First-principles data

When Mo(100) slab, initially bare, with N surface coverage of 5.1 atoms per square nanometre (0.79 nm² cell) is calculated with r2SCAN+rVV10 (remark: r2SCAN+rVV10's magnetism here may be an artefact; this method missed its lab check on level shifts), the E_vac − E_F is 3.47 eV and the work-function difference, modified minus unmodified surface is -0.68 eV.

We ran rev-vdW-DF2//r2SCAN+rVV10 on initially bare Ag(100), after adsorbing 0.8 Cl per nm² (1.33 nm² cell) (remark: r2SCAN+rVV10 missed its lab check on level shifts) and found that its E_vac − E_F is 4.77 eV and its work-function difference, modified minus unmodified surface is 0.24 eV.

When a freestanding 2.29 nm (110) film of cubic Rh [No. 225] (17 atomic layers) is calculated with RPBE on rescaled r2SCAN geometries (remark: this method missed its lab check on elements' work functions), the electron work function is 4.43 eV.

We ran rev-vdW-DF2 on F/Pt(111) adlayer system with atomic F (1.29 nm² cell) and found that its surface work function at 14.8 adsorbates/nm² is 9.25 eV, its average Bader charge per adsorbate at a coverage of 14.8 nm⁻² is -0.40 e, its surface work function at 17.1 adsorbates/nm² is 9.21 eV, its average Bader charge per adsorbate at a coverage of 17.1 nm⁻² is -0.40 e, its surface work function at 17.9 adsorbates/nm² is 9.19 eV and its average Bader charge per adsorbate at a coverage of 17.9 nm⁻² is -0.40 e.

When single Mo atom on unsupported graphene with a six-carbon pore, one hexagon in size, whose 6 pore-edge atoms are substituted by N (where it lands, in a periodic sheet of 66 atoms) is calculated with r2SCAN+rVV10, the φ on the metal-atom side is 4.01 eV.

We ran rev-vdW-DF2 on B/Cu(111) adlayer system with atomic B (0.9 nm² cell) (remark: lies above a mixture of thinner and denser layers in rev-vdW-DF2) and found that its surface work function at 17.7 adsorbates/nm² is 5.13 eV, its average Bader charge per adsorbate at a coverage of 17.7 nm⁻² is -0.07 e, its surface work function at 22.2 adsorbates/nm² is 5.11 eV and its average Bader charge per adsorbate at a coverage of 22.2 nm⁻² is -0.07 e.

We ran rev-vdW-DF2 on an adlayer of atomic F on Si-terminated MnP-type RhSi(011) (axes b < a < c) (1.58 nm² cell) (remark: the surface itself rearranges; at best metastable in rev-vdW-DF2; lies above a mixture of thinner and denser layers in rev-vdW-DF2; may be far too high, as forms that rebuild the surface were set aside) and found that its surface work function at 13.9 adsorbates/nm² is 6.98 eV, its average Bader charge per adsorbate at a coverage of 13.9 nm⁻² is -0.83 e, its surface work function at 15.2 adsorbates/nm² is 7.19 eV and its average Bader charge per adsorbate at a coverage of 15.2 nm⁻² is -0.82 e.

When an adlayer of OH on Si-terminated Mo3Si(110) (1.35 nm² cell) is calculated with rev-vdW-DF2, the surface work function at 0.7 adsorbates/nm² is 4.78 eV, the average Bader charge per adsorbate at a coverage of 0.7 nm⁻² is -0.81 e, the surface work function at 8.9 adsorbates/nm² is 4.47 eV and the average Bader charge per adsorbate at a coverage of 8.9 nm⁻² is -0.75 e.

We ran rev-vdW-DF2 on an adlayer of RuCp on Ru(0001) (1.02 nm² cell) and found that its surface work function at 1.0 adsorbates/nm² is 4.47 eV, its average Bader charge per adsorbate at a coverage of 1.0 nm⁻² is 0.11 e, its surface work function at 2.0 adsorbates/nm² is 3.84 eV, its average Bader charge per adsorbate at a coverage of 2.0 nm⁻² is 0.08 e, its surface work function at 2.9 adsorbates/nm² is 3.80 eV and its average Bader charge per adsorbate at a coverage of 2.9 nm⁻² is 0.01 e.

We ran r²SCAN on a freestanding 0.41 nm (111) film of cubic NiAl [No. 221] (5 atomic layers, both faces Al-terminated) (remark: this method missed its lab check on elements' work functions) and found that its electron work function is 4.55 eV.

We ran RPBE//r2SCAN+rVV10 on Al(110) at zero adsorbate coverage (0.90 nm² cell) and found that its E_vac − E_F is 4.03 eV.

We ran r2SCAN+rVV10 on an Cu adatom on suspended graphene with a double vacancy in which 4 of the edge carbons are substituted by O (where it lands, in a periodic sheet of 70 atoms) and found that its φ on the metal-atom side is 3.93 eV.

When OH adlayer on Si-terminated NbSi2(10-12) (1.53 nm² cell) is calculated with rev-vdW-DF2 (remark: lies above a mixture of thinner and denser layers in rev-vdW-DF2), the surface work function at 5.9 adsorbates/nm² is 4.03 eV and the average Bader charge per adsorbate at a coverage of 5.9 nm⁻² is -0.80 e.

When θ-CuAl2(001) slab with Al termination and an OH adsorbate layer (1.46 nm² cell) is calculated with rev-vdW-DF2, the surface work function at 0.7 adsorbates/nm² is 3.85 eV and the average Bader charge per adsorbate at a coverage of 0.7 nm⁻² is -0.97 e.

We ran rev-vdW-DF2 on an adlayer of atomic Br on Si-terminated C49-TiSi2(021) (axes a < c < b) (1.36 nm² cell) (remark: the surface itself rearranges) and found that its surface work function at 8.8 adsorbates/nm² is 5.34 eV, its average Bader charge per adsorbate at a coverage of 8.8 nm⁻² is -0.58 e, its surface work function at 9.6 adsorbates/nm² is 5.30 eV and its average Bader charge per adsorbate at a coverage of 9.6 nm⁻² is -0.58 e.

We ran r2SCAN+rVV10 on Ir(111) slab, initially bare, with I surface coverage of 1.3 atoms per square nanometre (0.76 nm² cell) (remark: this method missed its lab check on level shifts) and found that its E_vac − E_F is 4.91 eV and its work-function difference, modified minus unmodified surface is -0.74 eV.

When a free-standing 1.94 nm thick (100) film of RuAl [Pm-3m] (13 atomic layers, both faces Al-terminated) is calculated with r²SCAN (remark: this method missed its lab check on elements' work functions), the electron work function is 3.17 eV.

When an adlayer of atomic Cl on Al-terminated Al3Ta(110) (1.4 nm² cell) is calculated with rev-vdW-DF2 (remark: the surface itself rearranges), the surface work function at 7.2 adsorbates/nm² is 5.32 eV, the average Bader charge per adsorbate at a coverage of 7.2 nm⁻² is -0.84 e, the surface work function at 8.6 adsorbates/nm² is 5.16 eV, the average Bader charge per adsorbate at a coverage of 8.6 nm⁻² is -0.83 e, the surface work function at 10.0 adsorbates/nm² is 5.10 eV and the average Bader charge per adsorbate at a coverage of 10.0 nm⁻² is -0.83 e.

We ran rev-vdW-DF2 on C6H6/t-WSi2(112), Si-terminated surface (1.66 nm² cell) and found that its surface work function at 2.4 adsorbates/nm² is 4.22 eV and its average Bader charge per adsorbate at a coverage of 2.4 nm⁻² is -1.03 e.

We ran RPBE on rescaled r2SCAN geometries on a freestanding 1.13 nm (110) film of cubic CoSi2 [No. 225] (6 atomic layers, with 5 O atoms/nm² adsorbed in an ordered layer on the top face) (remark: this method missed its lab check on elements' work functions) and found that its electron work function W, mean of the top and bottom sides is 5.02 eV.

We ran r2SCAN+rVV10 on pseudomorphic Pb on bare ZrN(100) (3 monolayers) (remark: the program warned about an electronic state) and found that its work function, φ is 4.07 eV, its min. distance, first deposited layer to substrate nitrogen atoms is 3.21 angstrom, its average Bader charge of the first-layer atoms is -0.18 e and its magnitude of the Hirshfeld spin moment per top-layer atom is 0.00 μB.

When single K atom on unsupported graphene with one V_C point defect (where it lands, in a periodic sheet of 71 atoms) is calculated with r2SCAN+rVV10, the φ on the metal-atom side is 3.00 eV.

When a freestanding 0.71 nm (100) film of cubic CoAl [No. 221] (5 atomic layers, both faces Al-terminated) is calculated with RPBE on rescaled PBEsol geometries (remark: this method missed its lab check on elements' work functions), the electron work function is 3.46 eV.

We ran rev-vdW-DF2 on an adlayer of atomic C on Ni/Si-terminated NiSi(111) (1.16 nm² cell) (remark: the surface itself rearranges; at best metastable in rev-vdW-DF2) and found that its surface work function at 13.0 adsorbates/nm² is 4.92 eV and its average Bader charge per adsorbate at a coverage of 13.0 nm⁻² is -2.10 e.

We ran r2SCAN+rVV10 on an Bi adatom on suspended graphene with a double vacancy in which 4 of the edge carbons are substituted by O (where it lands, in a periodic sheet of 70 atoms) and found that its φ on the metal-atom side is 4.04 eV.

We ran r2SCAN+rVV10 on pseudomorphic Pt on Os(0001) (3 monolayers) and found that its work function, φ is 5.89 eV, its min. distance, first deposited layer to substrate osmium atoms is 2.76 angstrom, its average Bader charge of the first-layer atoms is -0.12 e, its magnitude of the Hirshfeld spin moment per top-layer atom is 0.00 μB and its d-band center (ε_d) of the topmost layer relative to E_F is -2.32 eV.

We ran r2SCAN+rVV10 on an inhibitor layer of trimethoxy(propyl)silane (bound by Si(nPr)(OMe)3 → SiC5H13O2* + CH2O* + ½ H2) on bare (110) face of tungsten (1.48 nm² cell, 0.7 molecules per nm²) and found that its work function φ is 3.78 eV.

When CH3 adlayer on Si-terminated Mo5Si3(110) (1.01 nm² cell) is calculated with rev-vdW-DF2 (remark: a forced packing, past saturation), the surface work function at 11.9 adsorbates/nm² is 3.75 eV and the average Bader charge per adsorbate at a coverage of 11.9 nm⁻² is -0.58 e.

When F-covered cubic TaN(100) at a coverage of 15.6 F atoms/nm², starting from the clean surface (0.77 nm² cell) is calculated with r2SCAN+rVV10 (remark: a rebuilt layer, which a real surface needn't reach; r2SCAN+rVV10's magnetism here may be an artefact; the slab may be too thin; the starting surface has a lower form), the E_vac − E_F is 5.25 eV and the work-function difference, modified minus unmodified surface is 2.13 eV.

We ran r2SCAN+rVV10 on Ta on Pt(111) in pseudomorphic registry (1 monolayer) (remark: the slab's magnetism may be an artefact) and found that its work function, φ is 5.17 eV, its min. distance, first deposited layer to substrate platinum atoms is 2.74 angstrom, its average Bader charge of the first-layer atoms is 0.50 e, its magnitude of the Hirshfeld spin moment per top-layer atom is 0.30 μB and its d-band center (ε_d) of the topmost layer relative to E_F is 0.96 eV.

When V on Fe(110) in pseudomorphic registry (2 monolayers) is calculated with r2SCAN+rVV10, the work function, φ is 5.28 eV, the min. distance, first deposited layer to substrate iron atoms is 2.51 angstrom, the average Bader charge of the first-layer atoms is 0.33 e, the magnitude of the Hirshfeld spin moment per top-layer atom is 0.07 μB and the d-band center (ε_d) of the topmost layer relative to E_F is 0.83 eV.

When single Ga atom on unsupported graphene with a six-carbon pore, one hexagon in size, whose 6 pore-edge atoms are substituted by N (where it lands, in a periodic sheet of 66 atoms) is calculated with r2SCAN+rVV10, the φ on the metal-atom side is 4.04 eV.